Formula & Symmetry & Case & Method & Remark & Result \\
\hline
ZrTiVN3 & P3m1 & +2.4% equibiaxial strain in (0001), other strain components zero & revTPSS & - & calculated band gap Eg 0.00 eV \\
PdSe & P6_3/mmc & - & MACE-MPA-0 (machine-learned potential) & - & c44 5.94 GPa; Voigt-Reuss-Hill Poisson ratio ν_VRH 0.468 \\
Sr2AuSn & Amm2 & - & DFT (PBEsol) & - & lowest optical-branch frequency at the BZ center (negative for an imaginary mode) 47.23 cm⁻¹ \\
Ta3Y2S6 & R32 & - & hybrid DFT (HSE06) & - & ΔHf -1.39 eV atom⁻¹ \\
Cd6S2SeTe3 & Cm & +2% equibiaxial strain in (001), other strain components zero & PET-OMAD-S+D3(BJ) (machine-learned potential) & - & E_strained − E_unstrained 7.967 meV atom⁻¹; half-trace of the in-plane stress tensor (compression negative) 2.116 GPa \\
PbCd2Te3 & P3m1 & - & DFT (PBEsol) & doubtful & direction-averaged hole mass mh (harmonic mean) 0.765 mₑ \\
SrFeSb2O6 & R3 & using the CaFeSb2O6 cell parameters & hybrid DFT (HSE06) & - & maximum local spin moment 3.665 Bohr magnetons \\
HfTiGe & P4/nmm & +2% biaxial strain parallel to (110) & DFT (PBEsol) & - & volume per atom 17.7 Å^3/atom \\
Cs2CuAuI6 & I4/mmm & - & DFT (PBEsol) & - & lowest optical-branch frequency at the BZ center (negative for an imaginary mode) 22.22 cm⁻¹ \\
La2CuSn6 & Amm2 & - & vdW-DF-C09 & doubtful: it includes the strain energy of another functional's geometry & ΔHf -0.52 eV atom⁻¹ \\
Co2PtCu & P4mm & - & hybrid DFT (HSE06) & doubtful: it includes the strain energy of another functional's geometry & ΔHf -0.08 eV atom⁻¹ \\
MnFe6Ge6 & P6/mmm & - & SevenNet-l3i5 (machine-learned potential) & - & c44 34.29 GPa; Voigt-Reuss-Hill Poisson ratio ν_VRH 0.330; polycrystalline P-wave velocity 5.063 km s⁻¹; transverse elastic wave velocity in the polycrystal 2.553 km s⁻¹; Debye temperature (elastic) 357.7 K \\
Sb2InSe4Cl & C2/m & - & DFT (PBEsol) & doubtful & direction-averaged optical dielectric constant 13.49; polarization-averaged long-wavelength refractive index 3.673 \\
Ga4BSbAs4 & Imm2 & - & hybrid DFT (HSE06) & - & calculated lowest direct bandgap 0.620 eV \\
Mo8Ni & I4/mmm & - & EAM (force field) & - & volume per atom 15.3 Å^3/atom \\
PdAuAl2 & P-3m1 & - & r2SCAN+rVV10 & doubtful: it includes the strain energy of another functional's geometry & ΔHf -0.48 eV atom⁻¹ \\
ordered Mg0.5Zn0.5O & Cm & - & r2SCAN+rVV10 & doubtful: it includes the strain energy of another functional's geometry & total-energy difference E − E(ordered Pm) 0.747 meV atom⁻¹ \\
CaH2 & Fm-3m & +1% equibiaxial strain in (001), other strain components zero & DFT (r2SCAN) & - & E_strained − E_unstrained 0.733 meV atom⁻¹; half-trace of the in-plane stress tensor (compression negative) 1.146 GPa \\
La2AsPO8 & I-4 & +1% strain applied along the [100] axis & HSE06+BSE & doubtful & binding energy of the first direct exciton 1.036 eV; energy of the lowest optically active exciton 5.555 eV; n at 589 nm including e–h interaction 1.932 \\
PbZn2SnS4 & Pmmm & on the lattice of PbCd2SnS4 & hybrid DFT (HSE06) & - & average DOS within approximately ±0.2 eV of the Fermi level 0.140 states/eV per atom \\
Mg2TiVIr2Zn2 & P-4m2 & - & rev-vdW-DF2 & - & average DOS within approximately ±0.2 eV of the Fermi level 0.725 states/eV per atom \\
EuPt & Cmcm & - & PBEsol+SOC & - & total magnetic moment per atom 3.38 μB per atom \\
Sr2FeWO6 & Fm-3m & treated as non-magnetic & BEEF-vdW & - & energy relative to the ferromagnetically initialized state 409.1 meV per Fe atom \\
rhombohedral BiAlO3 & - & - & DFT (PBEsol) & - & volume per atom 11.0 Å^3/atom \\